Computed values

When the V_C–H complex in titanium carbosilicide (P63/mmc, No. 194) (hydrogen with 6 Ti in its first coordination shell) is calculated with r2SCAN, the Bader charge of H is -0.80 e and the Bader volume of H is 7.3 Å³.